Simulation summary

Mg3CuAl3Ge2 in P-62m by PBEsol => volume 17 Å³ per atom
Mo$_3$Ta$_4$ in C2/m, no. 12 by SevenNet-l3i5 (machine-learned potential) => volume 17 Å³ per atom